| Compound | System | Theory | Remark | Log10 of the reaction probability per collision from the gas (300 °C, if the layer doesn't block it) |
|---|---|---|---|---|
| the reaction RhCp(CO)2* → Rh(cyclo[CCHCHCHCH])(CO)2* + H* on Rh(211) precovered with 7.9 O per nm² | 1.78 nm² cell | harmonic transition-state theory on rev-vdW-DF2 | this method missed its lab check on clean surfaces' barriers; the layer rearranges into a higher form than its reference, and a lower one may exist; may be too fast, as any rise to the separated fragments isn't counted | 0.0 |
| HCOOH* → COOH* + H* on Mo(321) already carrying 9.0 × 10¹⁴ CO/cm² | 1.11 nm² cell | harmonic transition-state theory on rev-vdW-DF2 | this method missed its lab check on clean surfaces' barriers; the layer has a lower arrangement that the search missed; the layer rearranges into a higher form than its reference, and a lower one may exist; the search may have missed a lower arrangement of the layer; any barrier to entering the layer is left out | 0.0 |
| O$_2$_ads → 2 O_ads on Ru(0001) (PF$_3$ precoverage = 2.9 nm⁻²) | 1.02 nm² cell | harmonic transition-state theory on RPBE//rev-vdW-DF2 | any barrier to entering the layer is left out; the saddle is mainly another motion than the bond's breaking | 0.0 |